First-principles data

Calculations on R3m-structured InGaZnO4 with 7.7×10²⁰ Ge atoms per cubic centimeter in place of 6.25% of its In atoms (periodically doped crystal, Ga and Zn segregated by layer, neutral dopants, cell held at the pristine r2SCAN size and shape, no spin-orbit interaction) with TASK on r2SCAN geometries (remark: the same calculation in HSE06 missed its lab check) yield a theoretical change in the band gap (undoped host with as many electrons in jellium) of -0.023 eV, a rise of the absorption edge (undoped host with as many electrons in jellium) of 0.906 eV, an optical effective mass (undoped host with as many electrons in jellium) of 0.399 m_e and a unscreened plasma energy (undoped host with as many electrons in jellium) of 1.63 eV. Calculations on the gas-phase ion-pair formation e⁻ + GeF(OH)3 → GeF(OH)2⁺ + OH⁻ + e⁻ with ωB97M-V//ωB97X-D3(BJ) (remark: not checked against measurements) yield a thermochemical threshold energy at 0 K of 11.10 eV. Calculations on the ligand transfer F* + AlCl(CH3)2 → CH3* + AlFCl(CH3), which hands CH3 to a top Hf atom (originally bonded to 5 F and 3 O; already with 1 CH3 in place of as many F) on fluorine-terminated m-HfO2(-111) with a F surface density of 18.3 nm⁻² (surface unit cell of 1.31 nm²) with transition-state theory on rev-vdW-DF2//r2SCAN+rVV10 (remark: r2SCAN+rVV10 missed its lab check on barriers; a higher saddle may lie on the way; a lower path may exist; a surface atom is also pulled from its site; the barrier may be largely the molecule's release from another site; the products lie above the transition state; the starting surface has a lower form; the surface is metastable, as it has a lower form; this method's largest rise lies between other states) yield a log10 of the rate of crossing the barrier in s⁻¹ (from the gas at 1 Torr, per free site, 250 °C) of -0.8, a log10 of the rate of crossing the barrier in s⁻¹ (from the gas at 1 Torr, per free site, 350 °C) of -0.8, a log10 of the rate constant of crossing the barrier in s⁻¹ (from the adsorbed state, 150 °C) of -0.9, a log10 of the rate constant of crossing the barrier in s⁻¹ (from the adsorbed state, 250 °C) of 1.6 and a log10 of the rate constant of crossing the barrier in s⁻¹ (from the adsorbed state, 350 °C) of 3.4. With r2SCAN+rVV10, we obtain for an unsupported 6-cation-layer ZrO2 (112) slab cleaved from the tetragonal P42/nmc phase (indexed with a = 3.6 Å, b = 3.6 Å, c = 5.2 Å, no adsorbates, symmetry imposed) (remark: not checked against measurements; keeps its phase only while its symmetry is held) a surface energy (mean of both faces) of 1.9 J/m², an energy relative to the bulk monoclinic (P21/c) phase of 799.3 meV per cation, an energy above the lowest structure found for this film of 43 meV per cation and a magnitude of the difference between its faces' vacuum levels of 0.00 eV. With transition-state theory on r2SCAN+rVV10, we obtain for the reaction C-H* + RuO4 → C-(RuO4·H)* at a full inhibitor layer of octylphosphonic acid (bound by OctPO3H2 + OH* → PC8H18O3* + H2O; 0.7 per nm²) on methylated a-SiO2 slab modeling SiOCH, bearing 2.8 Si-CH3 groups and 1.4 OH groups per nm² (supercell area 1.45 nm², p_gas = 10 Pa) (remark: not checked against measurements; an unconfirmed saddle; one patch of a glass that a learned potential made; the slab may have a lower form; with estimated vibrations) a log10 of the net rate per site in s⁻¹, ignoring competing reactions (150 °C) of -8.3, a log10 of the net rate per site in s⁻¹, ignoring competing reactions (250 °C) of -6.7 and a log10 of the net rate per site in s⁻¹, ignoring competing reactions (350 °C) of -6.0. With r2SCAN with HSE06 band edges, we obtain for a Si_O center in zincite (zinc oxide) (remark: an unsure finite-size correction; such peaks were too low in GaN) an emission peak if radiative (hole capture at charge +2) of 0.89 eV. With PBE0-D3(BJ), we obtain for the gas-phase reaction CH3NC(CH3)NCH2 → CH3NCCH2 + CH2NH (remark: not checked against measurements) a reaction enthalpy at 298 K of 135.2 kJ/mol and a reaction entropy at 298 K and 1 bar of 162 J/(mol K). With r2SCAN+rVV10, we obtain for Sr dopant on the Hf site at the 180° (010) domain wall in orthorhombic Pca2_1 HfO2 (sign-flipped tetragonal distortion, zero polar-layer shift, Pbca-like at the wall, q = -2, defect at x = 0, y = 0, z = 0 of the nonpolar parent cell, areal density 1/(106 Å²) on the wall, wall migration with oxygen passing through the plane of cations) (remark: not checked against measurements; uncorrected for its images' field, which can attract the wall) a barrier for the wall to step through the defect (easier direction) of 1.562 eV, a barrier for the wall to step through the defect (harder direction) of 1.673 eV, a highest overall climb for the wall to pass the defect (easier direction) of 1.705 eV and a highest overall climb for the wall to pass the defect (harder direction) of 1.814 eV. With RPBE, we obtain for a pseudomorphic Ti film on Ir(110) (remark: the same calculation in r2SCAN+rVV10 missed its lab check on wetting) an energy per atom to add monolayer 1 from the unstrained bulk metal (negative if it wets) of -1.71 eV, an energy per atom to add monolayer 2 from the unstrained bulk metal of 0.36 eV, an energy per atom to add monolayer 3 from the unstrained bulk metal of -0.04 eV, a change in surface energy from the first monolayer, against the bulk metal of -2.56 J/m², a binding energy per atom of the first monolayer against free atoms (positive if bound) of 6.52 eV and an energy per atom to bury the first monolayer under the substrate's top layer of -0.36 eV. Calculations on gaseous TaCl4(SMe)⁻ (doublet, anion of: tetrachloro(methanethiolato)tantalum) with ωB97X-D3(BJ) yield a highest Hirshfeld spin population on one Cl atom of 0.07 and a Hirshfeld spin population on the methanethiolato ligand of 0.08. With r2SCAN on PBEsol geometries, we obtain for randomly placed interstitial N atoms in Al (Fm-3m) (5.8 per 100 lattice sites) a rough share of the projected density of states at the Fermi level (on Al) of 93 % and a rough share of the projected density of states at the Fermi level (on N) of 7 %. Calculations on gaseous GeCl2(OiPr) (name: dichloro(isopropoxo)germanium) with ωB97M-V without VV10//ωB97X-D3(BJ) (remark: not checked against measurements) yield a mean static electronic polarizability of 15.5 Å³. With RPBE on rescaled r2SCAN geometries, we obtain for an unsupported Ø 1.48 nm nanowire with [100] axial orientation, made of copper dialuminide (CuAl2) (I4/mcm) (wire stoichiometry Al48Cu24, 72 atoms in the 1D unit cell) (remark: this method missed its lab check on elements' work functions; partly reconstructed from the ideal cut) a work function of 4.15 eV. Calculations on a neutral Rb atom interacting with a second neutral Rb atom in vacuum (zero of energy at infinitely separated atoms, lowest electronic state obtained) with scalar-relativistic MP2 (remark: not checked against measurements) yield an interaction energy (0.3 Å apart) of 8714.8 eV, an interaction energy (0.35 Å apart) of 5883.1 eV, an interaction energy (0.4 Å apart) of 4077.2 eV, an interaction energy (0.45 Å apart) of 2949.9 eV, an interaction energy (0.5 Å apart) of 2203.5 eV and an interaction energy (0.6 Å apart) of 1184.8 eV. With r2SCAN-D4//PBE0-D3(BJ), we obtain for the gas-phase reaction Se(OEt)2 → Se(OH)(OEt) + C2H4 (remark: not checked against measurements) a reaction enthalpy at 298 K of 73.9 kJ/mol. Calculations on the reaction [CHO2]* + HfCp(NMe2)3 → NMe2* + [CHO2]Hf(C5H5)(NMe2)2* (HfCp(NMe2)3 = (cyclopentadienyl)tris(dimethylamido)hafnium) at a full inhibitor layer of HCOOH (bound by HCOOH → CHO2* + ½ H2; 7.4 per nm²), less one molecule per cell, on bare (110) face of tungsten (1.48 nm² surface unit cell) with r2SCAN+rVV10 (remark: an unconfirmed saddle) yield a reacting Hf-O distance at the transition state of 2.15 Å, a reacting Hf-N distance at the transition state of 2.69 Å and a reacting N-W distance at the transition state of 2.84 Å. Calculations on a C atom (in C2H5Ga; bonded to 2 H, C and Ga) of reacted GaEt3 (split into C2H5Ga (on Ru) and 2 × C2H5 (on Ru)) on adsorbate-free Ru (0001) facet (adsorbate coverage of 0.99 per nm²) with RPBE ΔSCF on r2SCAN+rVV10 geometries (remark: its lab check passed, but had no case like this; other products may be lower) yield a core-level C 1s binding energy (from the Fermi level, calibrated to one measured line) of 283.87 eV. With transition-state theory on rev-vdW-DF2//r2SCAN+rVV10, we obtain for HfCl4 adsorbed on Si(100)-(2×1):Cl with one Cl per dimer atom (supercell area 1.18 nm², p_gas = 10 Pa) (remark: not checked against measurements) a log10 of the equilibrium fractional coverage by the intact molecule, ignoring reactions (250 °C) of -10.3. With PBE0-D3(BJ), we obtain for the gas-phase reaction W(CO)5(NH3) → W(CO)4(NH3) + CO a W-C distance to the leaving ligand in the reactant of 2.036 Å, a total Wiberg-Mayer bond order to the leaving ligand of 0.87, a relaxed force constant of the bond that breaks of 245 N/m, a Bader charge on the leaving ligand in the reactant of -0.32 e and an electronic dissociation energy to unrelaxed fragments of 225 kJ/mol. With scalar-relativistic r2SCAN, we obtain for a free pair of neutral sodium and argon atoms (argon projectile, sodium target at rest, energies in the laboratory system, classical scattering by the repulsive branch of the lowest state identified) (remark: not checked against measurements) a nuclear stopping cross section (at 274 eV) of 362 eV Å², a nuclear stopping cross section (at 821 eV) of 553 eV Å², a nuclear stopping cross section (at 2738 eV) of 850 eV Å² and a nuclear stopping cross section (at 8213 eV) of 1020 eV Å². With r2SCAN+rVV10, we obtain for a single P atom adsorbed on Mo(110) (remark: this method missed its lab check on barriers) a hopping diffusion barrier in the easiest direction of 0.866 eV. Calculations on CdAuSr (Pnma) (r2SCAN cell and atomic positions, with c > a > b) with r2SCAN + SOC yield a mean Fermi velocity of 5.68 ×10⁵ m/s. Calculations on substitutional N on the O site in amorphous Ga-Zn-O (Ga:Zn = 2:1) (at the position of a host O atom formerly bound to Ga (1.89 Å), Ga (1.93 Å) and Ga (1.96 Å)) with DD-PBE0 (remark: a learned potential made the glass; not checked against measurements, and a related check on crystals missed; one site in one model; includes a lasting rearrangement of the glass) yield a reaction energy of filling the O vacancy (negative if favourable) (from ½N2, charge 0 when empty and -1 when filled, Fermi level at the conduction band minimum) of -1.88 eV and a reaction energy of filling the O vacancy (negative if favourable) (from ½N2, charge +2 when empty and -1 when filled, Fermi level at the conduction band minimum) of -2.60 eV. With HSE06 on r2SCAN geometries, we obtain for an O atom (bonded to 1 In, 1 Ga and 2 Zn; 3.80 Å from the defect) at interstitial H (charge -1; as a hydroxyl; nearest metals Zn at 2.4 Å, Zn at 2.5 Å, In at 2.6 Å, In at 2.6 Å and In at 2.7 Å) in amorphous oxide with a metal composition of In:Ga:Zn = 2:1:3 (remark: such values missed their lab check; a learned potential made the glass; metals trap two of the electrons, and in HSE06 such forms are almost never as stable as charge +1; includes a lasting rearrangement of the glass; the sign means little, as η is near 1) a quadrupole coupling C_Q of ¹⁷O of 2.09 MHz.